Task: estimate the DFT (r2SCAN) result for tetragonal PdIrCaSi₂ (I4̄m2).
Answer: iridium 5d occupation number per atom 8.2, band center ε_5d − EF of occupied Ir states -3.49 eV, palladium 4d occupation number per atom 9.3, band center ε_4d − EF of occupied Pd states -4.44 eV, silicon 3p occupation number per atom 3.1 and band center ε_3p − EF of occupied Si states -4.06 eV

Q: What does DFT (r2SCAN) give for tetragonal AlRh₄Ca₂Si₃ (P4̄m2)?
A: The D(EF) is 0.42 per eV per atom.

Task: estimate the DFT (r2SCAN) result for tetragonal BiIn₇Cs₂ (P4̄m2).
Answer: wavelength of the reflectance dip 440 nm and reflectance at the dip 48 %

Task: estimate the DFT (r2SCAN) result for monoclinic Sn₃Zr₄Sc₂C₃ (C2/c).
Answer: ρλ along the worst axis 32.4 ×10⁻¹⁶ Ω m²

Task: estimate the r2SCAN+rVV10 result for tetragonal Eu(OH)Br·2H₂O (P4/nmm).
Answer: enthalpy of formation -1.51 eV per atom

Q: What does r2SCAN+rVV10 give for tetragonal SnAg₃Se₄ (I4̄2m)?
A: The B0 is 55 GPa.

Task: estimate the hybrid DFT (HSE06) result for orthorhombic In₂Sr₃P₄ (Pnnm).
Answer: calculated band gap Eg 1.33 eV

Task: estimate the DFT (r2SCAN) result for monoclinic Ni₂Ca₅ (C2/c).
Answer: average atomic basin volume of calcium from Bader analysis 19.4 Å^3 and average atomic basin volume of nickel from Bader analysis 52.0 Å^3

Task: estimate the DFT (r2SCAN) result for trigonal Ta₄Sr₅O₁₅ (P3̄c1).
Answer: density-of-states mass of conduction electrons 1.6 m₀, effective DOS Nc (T = 300 K) 5.2e+19 per cm³, energy of the next conduction band above the lowest one 0.00 eV, hole effective mass 8.1 m₀, density of states effective mass of holes 16 m₀ and effective density of states at the valence band edge at 300 K 1.7e+21 per cm³

Task: estimate the DFT (r2SCAN) result for rhombohedral Cu₂PdMg₂ (R3̄m).
Answer: unscreened plasma frequency 6.45 eV, √⟨v_F²⟩ 9.58 ×10⁵ m/s, ρλ 11.7 ×10⁻¹⁶ Ω m², minimum unscreened plasma frequency 5.38 eV, maximum Drude plasma frequency 6.92 eV and product of bulk resistivity and mean free path (ρ0λ) along the optimal axis 10.5 ×10⁻¹⁶ Ω m²

Task: estimate the DFT (r2SCAN) result for trigonal Zn₂Au₂Ca₃P₄ (P3̄m1).
Answer: C11 158 GPa, C12 71.6 GPa, C13 36.2 GPa, C33 107 GPa, C44 35.0 GPa and C14 -1.8 GPa

Q: What does DFT (r2SCAN) give for La8Zn (I4/mmm)?
A: The ε″ (interband, 0.5 eV) is 125, the ε″ (interband, 0.75 eV) is 90, the ε″ (interband, 1 eV) is 60, the ε″ (interband, 1.25 eV) is 48, the ε″ (interband, 1.5 eV) is 36 and the ε″ (interband, 2 eV) is 22.

Task: estimate the DFT (r2SCAN) result for monoclinic Sn₃ZnIr₂Ca₂ (Cm).
Answer: electric field gradient Vzz at Zn 6.19 ×10²¹ V/m², η of the EFG at Zn 0.16, Zn quadrupolar coupling constant CQ (absolute value) 18.3 MHz and highest NQR transition frequency for Zn 5.45 MHz

Q: What does DFT (r2SCAN) give for tetragonal SnAl₃Cu₄La₂ (P4̄m2)?
A: The absorption cross section per unit volume of a small sphere in water from 400 to 700 nm is 20 μm²/μm³ and the absorption cross section per unit volume of a small sphere in water from 700 to 1350 nm is 7.2 μm²/μm³.

Q: What does DFT (r2SCAN) give for trigonal TcTl₂F₆ (P3̄m1)?
A: The energy separation to the next valence band of the same spin is 0.00 eV.

Q: What does hybrid DFT (HSE06) give for trigonal CrCaTlCl₆ (P3̄1c)?
A: The calculated band gap Eg is 3.10 eV.

Task: estimate the r2SCAN+rVV10 result for tetragonal In₃CuAs₂Se₂ (P4̄m2).
Answer: ε″ (interband, 3 eV) 7.6 and ε″ (interband, 5 eV) 13

Task: estimate the r2SCAN+rVV10 result for monoclinic MgPbCa₂Br₈ (P2/m).
Answer: calculated band gap Eg 3.76 eV

Q: What does DFT (r2SCAN) give for rhombohedral BiCaBa₂O₆ (R3̄)?
A: The net magnetization is 0.10 μB per atom.

Task: estimate the DFT (r2SCAN) result for orthorhombic Cu₃NiLa₃ (Imm2).
Answer: copper 3d occupation number per atom 9.7 and band center ε_3d − EF of occupied Cu states -3.23 eV

Task: estimate the DFT (r2SCAN) result for monoclinic Pt₄Mg₇Ca₃ (C2/m).
Answer: shear modulus μ 26.6 GPa, Young's modulus E 70.1 GPa, Poisson's coefficient ν 0.32, density 5.94 g/cm³, bulk modulus B 63.3 GPa and universal elastic anisotropy index 0.50

Task: estimate the DFT (r2SCAN) result for Ru2PdPt8 (C2/m).
Answer: C46 -1.5 GPa

Q: What does DFT (r2SCAN) give for monoclinic PtLaCaGe₂ (C2/m)?
A: The absorption cross section per unit volume of a small sphere in water from 400 to 700 nm is 17 μm²/μm³ and the absorption cross section per unit volume of a small sphere in water from 700 to 1350 nm is 7.0 μm²/μm³.

Q: What does DFT (r2SCAN) give for monoclinic Ni₅Ge (C2/m)?
A: The D(EF) is 0.90 per eV per atom.

Q: What does hybrid DFT (HSE06) give for orthorhombic HgRb₂Te₂ (Ibam)?
A: The calculated smallest valence-to-conduction band separation at the same k-point is 2.19 eV, the calculated Eg^SOC is 1.82 eV and the calculated minimum vertical band gap in the presence of SOC is 1.94 eV.

Q: What does DFT (r2SCAN) give for orthorhombic SnZnMg₂F₈ (Cmmm)?
A: The me* is 0.75 m₀.

Q: What does DFT (r2SCAN) give for tetragonal SnCd₂Sc (P4/mmm)?
A: The ε″ (interband, 3 eV) is 13 and the ε″ (interband, 5 eV) is 7.2.

Q: What does DFT (r2SCAN) give for tetragonal MnCr₄V₅ (P4/mmm)?
A: The reflectivity (450 nm) is 57 %, the reflectivity (550 nm) is 53 %, the reflectivity (633 nm) is 51 % and the reflectivity (650 nm) is 51 %.

Task: estimate the r2SCAN+rVV10 result for orthorhombic LaSe₂ (lanthanum diselenide) (Pma2).
Answer: density 6.35 g/cm³

Task: estimate the DFT (r2SCAN) result for orthorhombic Ag₂Pd₃Mn (Cmmm).
Answer: net magnetization 0.00 μB per atom

Task: estimate the DFT (r2SCAN) result for FePd3 (I4/mmm).
Answer: electric field gradient Vzz at Fe -3.29 ×10²¹ V/m² and η of the EFG at Fe 0.00

Q: What does DFT (r2SCAN) give for orthorhombic VMnCuS₄ (Imma)?
A: The shear modulus μ is 40.5 GPa, the Young's modulus E is 106 GPa, the Poisson's coefficient ν is 0.31, the density is 4.12 g/cm³, the bulk modulus B is 92.9 GPa and the universal elastic anisotropy index is 0.14.